{"compound": "Nb5Ir7", "space_group": "Pmm2", "method": "r²SCAN", "calculated band gap with spin-orbit coupling [eV]": 0.00}
{"compound": "TiCuGa2", "space_group": "P4/mmm", "method": "r²SCAN", "absorption of a small sphere in water (400 to 700 nm) [μm²/μm³]": 13, "absorption of a small sphere in water (700 to 1350 nm) [μm²/μm³]": 6.6}
{"compound": "MgS", "space_group": "P42/mnm", "method": "r²SCAN", "elastic constant (C11) [GPa]": 56.1, "elastic constant (C12) [GPa]": 50.9, "elastic constant (C13) [GPa]": 47.8, "elastic constant (C33) [GPa]": 99.5, "elastic constant (C44) [GPa]": 17.9, "elastic constant (C66) [GPa]": 24.4}
{"compound": "Ag1 Ba1 S3 Y1", "space_group": "Cmcm", "method": "r²SCAN", "electron effective mass [m_e]": 0.73}
{"compound": "NiFe2I6Br2", "space_group": "P-3", "method": "r2SCAN+U+rVV10 shifted to the HSE06 gap", "calculated onset above band gap [eV]": 0.38, "onset of direct absorption at 10 per μm [eV]": 2.28, "direct absorption at 589 nm [per μm]": 0.00, "efficiency of an ideal solar cell 0.5 μm thick by direct absorption [%]": 15.0}
{"compound": "Cu1 Ga3 Sr1", "space_group": "Cmcm", "method": "r²SCAN", "mean Bader basin volume (Sr) [Å³]": 18.6, "mean Bader basin volume (Cu) [Å³]": 18.3, "mean Bader basin volume (Ga) [Å³]": 20.4}
{"compound": "Fe1 Ir1 Zr2", "space_group": "Fm-3m", "method": "r²SCAN", "elastic constant (C11) [GPa]": 265, "elastic constant (C12) [GPa]": 120, "elastic constant (C44) [GPa]": 54.7}
{"compound": "Mo1 Se6 W2", "space_group": "P-6m2", "method": "r2SCAN+rVV10", "mean Bader charge (W) [e]": 1.17, "mean Bader charge (Mo) [e]": 1.06, "mean Bader charge (Se) [e]": -0.57}
{"compound": "Rh1 Ru2 Sc3", "space_group": "P4/mmm", "method": "r²SCAN", "absorption of a small sphere in water (400 to 700 nm) [μm²/μm³]": 16, "absorption of a small sphere in water (700 to 1350 nm) [μm²/μm³]": 9.4}
{"compound": "Au1 B1 Pt3", "space_group": "R-3m", "method": "r²SCAN", "width of hyperbolic range [eV]": 0.00, "mean interband ε2 from 800 to 2500 nm": 41}
{"compound": "Mg8 Pd2 Sn1", "space_group": "C2/m", "method": "r²SCAN", "colour CIELAB (L*)": 90, "colour CIELAB (a*)": 0.00, "colour CIELAB (b*)": 0.00, "colour CIELAB (C*)": 0.00}
{"compound": "B3 Ir4 Mg1", "space_group": "Pmmm", "method": "r²SCAN", "states at the Fermi level per eV per atom of its element (Ir 5d)": 0.37, "states at the Fermi level per eV per atom of its element (B 2p)": 0.10}
{"compound": "B2 Mo2 Rh1", "space_group": "Immm", "method": "r²SCAN", "plasma frequency [eV]": 4.28, "rms Fermi velocity [×10⁵ m/s]": 4.46, "resistivity times mean free path [×10⁻¹⁶ Ω m²]": 12.6, "lowest plasma frequency [eV]": 3.55, "highest plasma frequency [eV]": 5.10, "resistivity times mean free path along best axis [×10⁻¹⁶ Ω m²]": 9.21}
{"compound": "Ba2 Cu1 F7", "space_group": "C2/c", "method": "HSE06", "calculated band gap [eV]": 2.93}
{"compound": "ordered BaIn0.5Ga1.5Ge2", "space_group": "P-4m2", "method": "r²SCAN", "formation energy [eV/atom]": -0.39}
{"compound": "La1 Nb2 Os2", "space_group": "I4/mmm", "method": "r²SCAN", "electrons per atom (filled shells, Os 5d)": 6.9, "band centre from the Fermi level (filled shells, Os 5d) [eV]": -2.72}
{"compound": "Hf3 Ru1", "space_group": "Immm", "method": "r²SCAN", "states at Fermi level with spin-orbit coupling [per eV per atom]": 0.84, "cohesive energy with spin-orbit coupling [eV/atom]": 6.42}
{"compound": "C3 Hf2 Ti1", "space_group": "P-3m1", "method": "r²SCAN", "reflectance (450 nm) [%]": 39, "reflectance (550 nm) [%]": 44, "reflectance (633 nm) [%]": 45, "reflectance (650 nm) [%]": 46}
{"compound": "C1 Ni1 Ti1", "space_group": "P-62m", "method": "r²SCAN", "electrons per atom (filled shells, Ti 3d)": 2.9, "band centre from the Fermi level (filled shells, Ti 3d) [eV]": -2.98, "electrons per atom (filled shells, Ni 3d)": 8.7, "band centre from the Fermi level (filled shells, Ni 3d) [eV]": -2.61, "electrons per atom (filled shells, C 2p)": 3.6, "band centre from the Fermi level (filled shells, C 2p) [eV]": -4.44}
{"compound": "Ag5 Au2 Pd5", "space_group": "C2/m", "method": "r²SCAN", "resistivity times mean free path along worst axis [×10⁻¹⁶ Ω m²]": 16.2}
{"compound": "Co1 Na2 O6 Pd2", "space_group": "C2/m", "method": "r2SCAN+U", "hole mass (at 5° from a) [m_e]": 5.8, "hole mass (along b) [m_e]": 33, "hole mass (at 5° from the normal to the ab plane) [m_e]": 42}
{"compound": "Sn3 Sr2 Zn1", "space_group": "Cm", "method": "r²SCAN", "reflectance (450 nm) [%]": 47, "reflectance (550 nm) [%]": 48, "reflectance (633 nm) [%]": 45, "reflectance (650 nm) [%]": 45}
{"compound": "Fe2 Ge4 Sc3", "space_group": "P-1", "method": "r²SCAN", "largest spin moment within a sphere [μB]": 2.47}
{"compound": "Zr2SiAsTe2", "space_group": "P-4m2", "method": "r2SCAN+rVV10", "mean Bader charge (Zr) [e]": 1.62, "mean Bader charge (Si) [e]": -0.40, "mean Bader charge (As) [e]": -0.97, "mean Bader charge (Te) [e]": -0.94}
{"compound": "UHfSnS6", "space_group": "P-31c", "method": "r2SCAN+rVV10", "magnetic moment [μB/atom]": 0.00}
{"compound": "Ir1 P2 Rh1 Sr1", "space_group": "P3221", "method": "HSE06", "calculated least direct gap [eV]": 0.62, "calculated band gap with spin-orbit coupling [eV]": 0.55, "calculated least direct gap with spin-orbit coupling [eV]": 0.56}
{"compound": "Cl5 Cs2 Eu1", "space_group": "Pnma", "method": "r2SCAN+rVV10", "band centre from the valence band top (filled shells, Cl 3p) [eV]": -1.24}
{"compound": "MnP-type PdSi", "space_group": "Pnma", "method": "r²SCAN", "formation energy [eV/atom]": -0.51, "lab value": "formation enthalpy = -57.7 kJ/mol (298 K)"}
{"compound": "Cu5 Sn1", "space_group": "C2", "method": "r²SCAN", "nearest neighbours (Cu–Cu) [Å]": 2.56, "nearest neighbours (Cu–Sn) [Å]": 2.65}
{"compound": "C10H14N2O8P2Zn2", "space_group": "P21/c", "method": "r2SCAN+rVV10", "elastic constant (C44) [GPa]": 8.0, "elastic constant (C55) [GPa]": 4.8, "elastic constant (C66) [GPa]": 9.5, "elastic constant (C15) [GPa]": 2.0, "elastic constant (C25) [GPa]": 1.0, "elastic constant (C35) [GPa]": 1.6}
{"compound": "Cs1 O5 P1 Te1", "space_group": "P-1", "method": "r²SCAN", "formation energy [eV/atom]": -1.94}
{"compound": "Au4 Pd4 Pt1", "space_group": "I4/mmm", "method": "r²SCAN", "plasma frequency [eV]": 5.90, "rms Fermi velocity [×10⁵ m/s]": 6.34, "resistivity times mean free path [×10⁻¹⁶ Ω m²]": 10.0, "lowest plasma frequency [eV]": 5.74, "highest plasma frequency [eV]": 6.22, "resistivity times mean free path along best axis [×10⁻¹⁶ Ω m²]": 8.65}